At the TM level, ordered Sr2Mo0.5W0.5O4 (space group Cmmm, #65) shows a cell volume per atom of 14.3 Å³/atom.
At the HSE06 level, substitutional magnesium on the gold site in AuCuPd6Sn4 (space group P-3m1, #164) (1 in 4) shows a N(E) within ~0.4 eV of EF of 0.253 states/eV per atom.
At the MS0 level, Co substituting for Ir in MoCr4Ir (space group F-43m) (1 in 4) shows a N(E) within ~0.4 eV of EF of 0.942 states/eV per atom, a spin polarisation in the vicinity of the Fermi level of -9.29 %, a net magnetic moment of the simulation cell (spin only) of 1.417 Bohr magnetons and a maximum site-projected spin moment of 1.735 Bohr magnetons.
At the PBEsol level, the (001) surface of Cl4ErNa (space group P2/c, #13) (10.2 Å film) shows a net spin moment of 0.50 μB per atom.
According to r2SCAN, Al substituting for Nb in A15 Nb3Ge (space group Pm-3n) (1 in 24) has a lattice parameter a of 5.143 Å, a mean distance between the dopant and its 14 nearest neighbours of 3.013 Å and a change in average atomic volume of -0.216 %.
At the r2SCAN level, the (11-20) surface of Cl6CsPbTl (space group P312, #149) (7.2 Å film) shows a theoretical minimum direct band gap of 2.831 eV.
According to rVV10, substitutional aluminum on the tungsten site (site 1 of 2) in MoNbTe8W2 (space group P3m1, #156) (1 in 6) has a N(E) within ~0.4 eV of EF of 0.545 states/eV per atom.
At the HSEsol level, the (100) surface of Cu2GeS2Te (space group Imm2, #44) (3.9 Å film) shows a theoretical minimum direct band gap of 1.387 eV.